{"compound": "CuMgSb", "space_group": "F4̄3m", "method": "r2SCAN+rVV10", "min. optical phonon freq. (Γ point) [cm-1]": 88, "ω_max(Γ) with LO–TO splitting [cm-1]": 272}
{"compound": "LiTiNbN3", "space_group": "Imm2", "method": "anisotropic Eliashberg theory in r2SCAN", "superconducting transition temperature from anisotropic Eliashberg theory with the r2SCAN functional [K]": 17.7}
{"compound": "BeCa₂Ge₂O₇", "space_group": "P4̄2₁m", "method": "PBEsol", "ΔHf [eV atom⁻¹]": -2.5}
{"compound": "Ga₄Ta", "space_group": "Im3̄m", "method": "PBEsol", "ΔHf [eV atom⁻¹]": 0.1}
{"compound": "CrMgMoO₄", "space_group": "C2", "method": "HSE06", "total magnetic moment per atom [μ_B/atom]": 0.0}
{"compound": "CHf₂NaO₂", "space_group": "P3̄m1", "method": "r²SCAN", "total magnetic moment per atom [μ_B/atom]": 0.0}
{"compound": "BN", "space_group": "P6̄m2", "system": "wavelength: 1064", "method": "at 1064 nm, r2SCAN carried to HSE06's gap by Miller's rule", "largest phase-matchable effective SHG coefficient at 1064 nm [pm/V]": 10.81, "squared phase-matched non-linear coefficient over refractive index cubed at 1064 nm [pm²/V²]": 14.198, "powder SHG coefficient at 1064 nm [pm/V]": 8.24, "largest nonlinear optical coefficient d at 1064 nm with all waves polarised in the same direction [pm/V]": 11.94}
{"compound": "Fe7N", "space_group": "C2/m", "method": "r²SCAN", "largest atomic magnetic moment [Bohr magnetons]": 2.91, "μ_0M_s [T]": 2.42, "absolute DOS spin polarization at EF [%]": 23, "ferromagnetic stabilization energy relative to the lowest competing magnetic order [meV per magnetic atom]": 111}
{"compound": "ilmenite-type O₃SnTi", "space_group": "R3̄", "method": "an independent-particle absorption spectrum (r2SCAN, shifted to HSE06's gap)", "optical birefringence at 589 nm": 0.132, "RI at 589 nm": 2.38, "calculated absorption onset offset E_onset − Eg [eV]": 0.50}
{"compound": "BaKP", "space_group": "P6̄2m", "method": "r2SCAN, of the electrons alone, at long wavelengths", "n_max − n_min": 0.046, "optical refractive index": 2.641}
{"compound": "LiP₂", "space_group": "C2/m", "method": "r²SCAN", "cell volume per atom [Å³ per atom]": 18}
{"compound": "Nowotny–Juza LiPZn", "method": "r²SCAN", "optical dielectric constant calculated with r2SCAN": 8.77}
{"compound": "InNaS₄Ta₂", "space_group": "R3̄m", "method": "r2SCAN+rVV10", "width of the hyperbolic energy window [eV]": 0.06, "CIELAB chroma": 6, "L* colour parameter": 62, "color coordinate a*": 3, "CIE b*": -5, "lowest principal plasma energy [eV]": 0.37}
{"compound": "NiTe₂Zr₆", "space_group": "P6̄2m", "method": "PBEsol", "square-wire resistivity ρ (w = 8 nm, T = 300 K) [μΩ-cm]": 20.9}
{"compound": "orthorhombic CdCu₂GeS₄", "method": "r²SCAN", "electron effective mass for density of states calculations [m₀]": 0.16, "lightest principal electron mass [m₀]": 0.16, "effective electron mass mn* in the direction of largest mass [m₀]": 0.18, "energy separation to the next conduction band at the CBM [eV]": 0.73, "valence-band DOS effective mass [m₀]": 1.24, "mh* along the lightest direction [m₀]": 0.54}
{"compound": "GaInLi", "space_group": "Pnma", "system": "no spin", "method": "r²SCAN", "cell volume per atom [Å³ per atom]": 20}